First-principles data

r²SCAN run on Ba₃SrTa₂O₉ (P3̄m1, no. 164), (101̄0) biaxial strain, ε = -1.2% finished: minimum optical phonon frequency ω_min at the Γ point (imaginary modes negative) = -98.00 1/cm
HSE06 run on ordered GaP₀.₂As₀.₂Sb₀.₆ (R3m, no. 160), +1.5% [112̄0] uniaxial strain finished: volume per atom = 26 Å³ per atom
MACE-MPA-0 (machine-learned potential) run on YZnPO (P4/nmm) finished: volume per atom = 17 Å³ per atom
r²SCAN run on AgGaTe₂ (I4̄2d, no. 122) (remark: without LO-TO splitting) finished: highest phonon wavenumber at q = 0 (without LO–TO splitting) = 201 1/cm
r²SCAN run on PbTe (P63/mmc), +0.8% uniaxial strain along [11-20] finished: strain energy Es = 0.266 meV atom⁻¹, uniaxial stress (+ tensile, − compressive) = 0.302 GPa
PBEsol run on In6PSb5 (C222) finished: E_form = -0.1 eV per atom
r2SCAN+D3(BJ) run on BiSbTe3 (C2/m) finished: maximum zone-centre vibrational frequency of the computational cell = 163.4 1/cm, enthalpy of mixing ΔH_mix from the P3̄m1 end members Sb₂Te₃ and Bi₂Te₃ = 1.807 meV atom⁻¹
r²SCAN run on Sc₂InY₂N₅ (C2/m, no. 12) (remark: without LO-TO splitting) finished: highest phonon wavenumber at q = 0 (without LO–TO splitting) = 602 1/cm